DFT results

Formula, Space group, Functional, Result
BeCl4InNa, P2_1/m, HSE06, calculated smallest direct gap 4.86 eV; calculated E_gap with SO coupling 4.47 eV
MgMnVS4, Imm2, r2SCAN, mean Bader atomic volume of magnesium 6.4 Å^3; mean Bader atomic volume of manganese 10.2 Å^3; mean Bader atomic volume of vanadium 9.8 Å^3; mean Bader atomic volume of sulfur 27.0 Å^3